Simulation summary

[PBE] pyrite-type CdSe2 (Pa-3, No. 205), biaxial ε_∥ = +2%, (001) plane: directional harmonic mean hole mass ⟨1/m_h*⟩⁻¹ = 0.420 m0
[PBEsol] PbSrPt2O6 (P-6m2, No. 187) (remark: doubtful): directional harmonic mean hole mass ⟨1/m_h*⟩⁻¹ = 2.059 m0
[r²SCAN] AgAlTe2 (I-42d), +1.6% biaxial strain in the (001) plane, other dimensions held: directional harmonic mean hole mass ⟨1/m_h*⟩⁻¹ = 0.313 m0
[PBE+D3(BJ)] W2Mo2Se7Te (P3m1, No. 156), biaxial ε_∥ = -4.5%, (0001) plane: directional harmonic mean hole mass ⟨1/m_h*⟩⁻¹ = 0.684 m0, strain energy per atom = 62.95 meV atom⁻¹, ⟨σ_∥⟩ (tension positive) = -11.84 GPa
[PBE+D3] CuAu-I GaAlAs2: directional harmonic mean hole mass ⟨1/m_h*⟩⁻¹ = 0.141 m0
[LDA] CuInGeS4 (I-4, No. 82): directional harmonic mean hole mass ⟨1/m_h*⟩⁻¹ = 0.400 m0
[LDA (VWN)] rock-salt lead selenide (Fm-3m, No. 225), at 1 GPa (remark: doubtful: the gap is so narrow that the bands may be inverted): directional harmonic mean hole mass ⟨1/m_h*⟩⁻¹ = 0.097 m0; vs measured: PbSe (Fm-3m) at ambient pressure: hole mass 0.34 m_e (weighted average)
[PBEsol] LaSc3O6 (P3m1, No. 156), fixed LaY3O6 cell: directional harmonic mean hole mass ⟨1/m_h*⟩⁻¹ = 4.188 m0
[PBEsol] 4H-germanium carbide (P63mc, No. 186), biaxial ε_∥ = +1%, (0001) plane: directional harmonic mean hole mass ⟨1/m_h*⟩⁻¹ = 0.399 m0, strain energy per atom = 3.310 meV atom⁻¹, ⟨σ_∥⟩ (tension positive) = 4.633 GPa
[PBEsol+D3(BJ)] La4O3S3 (P2/m, No. 10), at 1.5 GPa (remark: doubtful): directional harmonic mean hole mass ⟨1/m_h*⟩⁻¹ = 0.592 m0
[PBEsol+D3] SnGeSi2O8 (P321, No. 150), ordered P321 structure with 100% unlike-atom pairs (remark: doubtful): directional harmonic mean hole mass ⟨1/m_h*⟩⁻¹ = 2.738 m0
[GLLB-SC] WO3 (P4/nmm), +1.5% shear strain between [001] and [110] (remark: doubtful): directional harmonic mean hole mass ⟨1/m_h*⟩⁻¹ = 1.873 m0
[rev-vdW-DF2] SiBr4 (P21/c): directional harmonic mean hole mass ⟨1/m_h*⟩⁻¹ = 2.676 m0
[r²SCAN] HfZr2SiO8 (Amm2, No. 38) (remark: doubtful): directional harmonic mean hole mass ⟨1/m_h*⟩⁻¹ = 2.418 m0
[PBEsol] BaPbTi2O6 (Amm2, No. 38), under uniaxial strain of -0.8% in the [001] direction (remark: doubtful): directional harmonic mean hole mass ⟨1/m_h*⟩⁻¹ = 0.919 m0
[revPBE+D3(BJ)] Mg5ZnO6 (C2/m, No. 12), biaxial ε_∥ = +1.5%, (010) plane (remark: doubtful): directional harmonic mean hole mass ⟨1/m_h*⟩⁻¹ = 1.596 m0
[r²SCAN] Ruddlesden–Popper Ba3Sn2O7 (remark: doubtful): directional harmonic mean hole mass ⟨1/m_h*⟩⁻¹ = 1.482 m0
[PBEsol] orthorhombic barium titanate, under uniaxial strain of +1% in the [010] direction: directional harmonic mean hole mass ⟨1/m_h*⟩⁻¹ = 1.221 m0, strain energy per atom = 0.732 meV atom⁻¹, uniaxial stress (+ tensile, − compressive) = 2.072 GPa
[GLLB-SC] WMoS2Se2 (P3m1, No. 156), -3.6% (0001) biaxial strain, out-of-plane dimension fixed: directional harmonic mean hole mass ⟨1/m_h*⟩⁻¹ = 0.857 m0
[mBJ] YAlN2 (Pmmn, No. 59): directional harmonic mean hole mass ⟨1/m_h*⟩⁻¹ = 0.511 m0
[LDA] Zr3TiO8 (P4/mmm, No. 123): directional harmonic mean hole mass ⟨1/m_h*⟩⁻¹ = 0.645 m0
[LDA] GeSi3O8 (P2/m, No. 10), biaxial ε_∥ = +2%, (001) plane: directional harmonic mean hole mass ⟨1/m_h*⟩⁻¹ = 1.300 m0
[PBEsol] LiLaV2O7 (I-4m2), +3% uniaxial strain along [110] (remark: doubtful: the gap is so narrow that the bands may be inverted): directional harmonic mean hole mass ⟨1/m_h*⟩⁻¹ = 1.432 m0
[GLLB-SC] Sc3In2AlN6 (C2/m, No. 12) (remark: doubtful): directional harmonic mean hole mass ⟨1/m_h*⟩⁻¹ = 0.544 m0
[PBE] In2Ga3AsN4 (P1), +0.8% uniaxial strain along [001] (remark: doubtful: the gap is so narrow that the bands may be inverted): directional harmonic mean hole mass ⟨1/m_h*⟩⁻¹ = 0.094 m0
[PBE+D3(BJ)] Ga3AlSe6 (Cm, No. 8) (remark: doubtful): directional harmonic mean hole mass ⟨1/m_h*⟩⁻¹ = 0.815 m0
[PBE] Ba3HfTi2O9 (Pmm2, No. 25), +2.4% (100) biaxial strain, out-of-plane dimension fixed (remark: doubtful): directional harmonic mean hole mass ⟨1/m_h*⟩⁻¹ = 1.395 m0
[r2SCAN+rVV10] Sn3GeO4 (Cm): directional harmonic mean hole mass ⟨1/m_h*⟩⁻¹ = 0.821 m0
[optB88-vdW] MoW3S8 (Imm2, No. 44), biaxial ε_∥ = -1.6%, (001) plane: directional harmonic mean hole mass ⟨1/m_h*⟩⁻¹ = 0.609 m0
[PBE] HfNiGe (F-43m): directional harmonic mean hole mass ⟨1/m_h*⟩⁻¹ = 0.514 m0, Hill shear modulus = 81.88 GPa, Young's modulus E in the Hill approximation = 206.3 GPa, elastic constant C11 = 245.4 GPa, elastic constant C12 = 91.93 GPa
[PBE] NaLiS2 (P3m1, No. 156): directional harmonic mean hole mass ⟨1/m_h*⟩⁻¹ = 1.346 m0
[r²SCAN] Al6PAs3Sb2 (Pmm2, No. 25) (remark: doubtful): directional harmonic mean hole mass ⟨1/m_h*⟩⁻¹ = 0.306 m0